With ωB97M(2)//PBE0-D3(BJ), we obtain for the gas-phase reaction GeCl3(OtBu) → GeCl3(OH) + Me2C=CH2 (remark: not checked against measurements) a reaction enthalpy at 298 K of 68.3 kJ mol⁻¹.

Calculations on a short-circuited Hf(0001)/Hf₀.₅Zr₀.₅O₂(001)/Hf(0001) capacitor with a polar Pca2_1 film (ordered alloy, 8 cation layers thick, Hf (hcp) strained to the film's in-plane lattice, single-domain state, abrupt interfaces, polarization zero at cubic fluorite) with LDA on r2SCAN+rVV10 geometries (remark: the same calculation in HSE06 missed its lab check; the electrode is strained by up to 5.1%) yield an n-type SBH (polarization away from the interface) of 0.76 eV, an electron Schottky barrier height with polarization pointing toward the interface of 1.13 eV, a hole injection barrier at the electrode from which the polarization points away of 3.24 eV and a hole injection barrier at the electrode to which the polarization points of 2.87 eV.

Calculations on the Hf_{Si} defect in alpha-quartz SiO₂ (charge 0, atom: O with 1 Si at 1.61 Å and 1 Hf at 1.92 Å, 1.9 Å from the defect) with r²SCAN yield a ground-state q_Bader(O) of -1.44 e and a Bader charge difference Δq of O (defective minus pristine crystal) of 0.18 e.

With ωB97M-V without VV10//ωB97X-D3(BJ), we obtain for gaseous Si2H5 (name: disilanyl radical) a permanent dipole moment of 0.06 D.

Calculations on Fe on Al's site in α-Al2O3 (space group R-3c) (charge -2, spin 3/2, about C3 symmetry, nucleus: O with 3 Al at 1.78 to 1.89 Å and 1 Fe at 2.29 Å, 2.29 Å from the atom with the most spin, mean of 3 alike) with r2SCAN on HSE06 geometries yield a quadrupolar coupling constant χ of oxygen-17 of 2.62 MHz and a Voronoi spin population of the atom of 0.032 electrons.

With LDA, we obtain for wurtzite AlN with Mg on 4.17% of the cation sites and Ti on 4.17% of the cation sites (stress-free, one quasi-random Al44Mg2Ti2N48 cell, single domain) (remark: not checked against measurements) a piezoelectric stress coefficient e33 of 1.76 C/m², a piezoelectric stress coefficient e31 of -0.66 C/m², a piezoelectric stress coefficient e15 of -0.34 C/m² and a substrate-clamped piezoelectric coefficient (e31,f) of -1.27 C/m².

With r2SCAN+rVV10, we obtain for the Wulff shape of antipolar orthorhombic (Pbca) ZrO2 (long axis a, with water at a chemical potential of -1.5 eV from a free molecule's energy at 0 K, built from the faces (001), (010), (011), (100), (201), (210), (211)) (remark: not checked against measurements) an area share of the (210) faces of 0.0 %.

With LC-ωPBE-D3(BJ)/SMD//B3LYP-D4, we obtain for the reaction HBr + Ga(OH)₂(NH₂)(H₂O) → NH₃ + GaBr(OH)₂(H₂O) in aqueous solution (un-ionized molecules at 1 M in pure water, without explicit solvation) (remark: checked against only a few measurements) a reaction free energy at 25 °C of -26.1 kJ mol⁻¹.

With RPBE on r2SCAN+rVV10 geometries, we obtain for single Al atom on freestanding 1H-MoSe₂ monolayer with an Se divacancy formed by removing the top and bottom Se atoms of one column (remark: not checked against measurements) a cross-layer diffusion barrier starting at the landing site of 1.67 eV and a through-sheet diffusion barrier from the deepest site of 1.53 eV.

With HSE06 on r2SCAN geometries, we obtain for an O atom (bonded to 1 In, 1 Ga and 2 Zn; 3.39 Å from the defect) at an O vacancy holding two H (charge +2; as one H on metal and a hydroxyl; the missing O was bonded to 1 In and 2 Ga; nearest metals Ga at 1.9 Å, Ga at 2.1 Å, In at 2.3 Å, Zn at 2.9 Å and Zn at 3.1 Å) in am-InGaZnO₄ (remark: such values missed their lab check; a learned potential made the glass; includes a lasting rearrangement of the glass) a ¹⁷O quadrupole coupling C_Q (eQV_zz/h) of -2.01 MHz.

With transition-state theory on r2SCAN+rVV10 (no better than guessing on published processes), we obtain for the initial uptake of tetrakis(dimethylamido)hafnium after the inhibitor (dimethylamino)trimethylsilane (100 Pa; a layer with a one-molecule gap in each cell wherever it stays) on Si0.5Ge0.5(100)-(2×1), with one H on each dimer atom versus amorphous HfO2 with 6.7 OH per nm² (at 10 Pa precursor) (remark: this method missed its lab check on sticking probabilities; first steps on ideal surfaces, not a film's selectivity; one patch of a glass that a learned potential made; this approach missed its lab check on selectivity; uptake on H-terminated SiGe may be too low; uptake on HfO2 is rough) a log10 of the uptake rate on H-terminated SiGe over that on HfO2 (150 °C) of -2.8 and a log10 of the uptake rate on H-terminated SiGe over that on HfO2 (250 °C) of -3.5.

With harmonic transition-state theory on optB88-vdW//rev-vdW-DF2, we obtain for the elementary step BF(ads) + H(ads) → HF(ads) + B(ads) on Mo(110) (remark: the same calculation in rev-vdW-DF2 missed its lab check on barriers; only an estimate, as no saddle converged) a log10 of the forward rate constant in s⁻¹ at 200 °C, per site at unit coverages of -14.8, a log10 of the forward rate constant in s⁻¹ at 300 °C, per site at unit coverages of -9.9, a log10 of the forward rate constant in s⁻¹ at 400 °C, per site at unit coverages of -6.4 and a lg(k_rev/s⁻¹) at 300 °C, site-normalised, unit coverages of 7.7.

Calculations on rock salt AlN with Ca on 4.17% of the cation sites and V on 2.08% of the cation sites (stress-free, one quasi-random Al45Ca2VN48 cell) with LDA (remark: not checked against measurements) yield an a lattice parameter of 4.052 angstrom.

Calculations on OH⁻-mediated Si–O bond scission in the SiO₂ model cluster Si(OH)₂F-OSi(OH)₃ in water (1 further explicit water, etchant at 1 mol/L, associative path) with DLPNO-CCSD(T)/CBS//B3LYP-D4 plus ωB97M-V/SMD solvation (remark: this method missed its lab check; the change with temperature is unreliable; with so few waters the separated reactants lie too high, so the etchant seems too reactive) yield a log10(k_Eyring/s⁻¹) per bond at 80 °C with 1 mol/L etchant of 6.7.

With r2SCAN+rVV10, we obtain for C2H6 adsorbed on bare anatase TiO2(101) (coverage 0.86 per nm², intact) a shortest bond from adsorbate H to surface Ti of 2.51 angstrom, a largest change in C-H bond length on adsorption of 0.007 angstrom and a maximum change in C–C bond length upon adsorption of -0.001 angstrom.

With r²SCAN, we obtain for substitutional Ag on the Ni site at the Σ3 (112)[1-10] symmetric tilt grain boundary of CsCl-type NiAl (most stable solute configuration, Γ = 1/0.80 atoms/nm²) a shortest Ag–Al interatomic distance involving the solute of 2.54 angstrom, a shortest Ag–Ni interatomic distance involving the solute of 2.56 angstrom and a Voronoi volume V_V of solute Ag of 13.3 Å3.

Calculations on the N_{Ge} defect in GeSi₃ (space group P-4m2, no. 115) (ordered alloy, elemental reference states for all atomic chemical potentials) with r2SCAN with HSE06 band edges (remark: not checked against measurements) yield a midgap formation energy of 1.50 eV and a most stable charge state with the Fermi level at midgap of 0.00 e.

With scalar-relativistic CCSD(T), we obtain for an isolated pair of neutral Si and S atoms (lowest electronic state found, head-on collision, by centre-of-mass energy) (remark: not checked against measurements) a r_min at 1000 eV of 0.4159 angstrom and a r_min at 3000 eV of 0.2507 angstrom.

With DD-RSH-CAM, we obtain for the Ptᵢ defect in 4H-SiC (space group P6₃mc, no. 186) (remark: a lower state may be missing; a further charge may be stable; this method missed its lab check) a highest stable defect charge state of 2 e and a lowest stable net charge of 0.00 e.

With B2GP-PLYP-D3(BJ)//ωB97X-D3(BJ), we obtain for the gas-phase dissociative ionization e⁻ + SeEtCl → SeCl⁺ + C2H5 + 2 e⁻ (remark: not checked against measurements) a 0 K thermochemical threshold energy of 11.82 eV.

Calculations on the Pᵢ defect in sphalerite ZnTe with r2SCAN+rVV10 yield a P–Zn nearest-neighbour bond length for charge +1 of 2.23 angstrom, a P–Zn nearest-neighbour bond length for charge 0 of 2.28 angstrom and a P–Zn nearest-neighbour bond length for charge -1 of 2.24 angstrom.

Calculations on a single Mn adatom on uncoated GaN(10-10) with r2SCAN+rVV10 (remark: this method missed its lab check on barriers) yield a hopping barrier in the direction with the second-lowest diffusion barrier of 1.482 eV.

With r2SCAN-D4//ωB97X-D3(BJ), we obtain for the gas-phase dissociative electron attachment e⁻ + n-C4F9 → CF3CF2CF2CF + F⁻ (parent molecule: nonafluorobutyl radical) (remark: not checked against measurements) a 0 K thermochemical threshold energy of 1.82 eV.

Calculations on the reaction SiHCl3(g) → SiHCl2* + Cl* (dissociative adsorption) at the two atoms of one dimer (bare Si and bare Si) on hydrogen-covered Si(001)-(2×1) surface, apart from the reaction site, with one gallium atom directly underneath that site (2.36 nm² slab cell) with transition-state theory on r2SCAN+rVV10 (remark: this method missed its lab check on barriers) yield a log10[k(800 °C)/s⁻¹], starting from the adsorbed state of 9.9 and a log10[k(1000 °C)/s⁻¹], starting from the adsorbed state of 10.2.